the HCl-assisted oxidation by H2O2 in water of the Ge-Si bond in a GeH(SiH3)2-SiH3 cluster representing SiGe (one-step oxidation mechanism, with 3 additional explicit waters, etchant as a preformed complex at 1 M) was studied in ωB97M-V/C-PCM//B3LYP-D4 (remark: this method missed its lab check; another saddle is lower in this method; ωB97M-V's barriers for Ge and SiGe are far above those from measured etch rates), where its free energy of activation ΔG_act (25 °C, max. rise from reactants or any prior minimum) equals 151.5 kJ/mol and its decadic logarithm of the Eyring–Polanyi rate per bond in s⁻¹ at 25 °C with the pre-formed etchant complex at 1 mol dm⁻³ equals -13.7.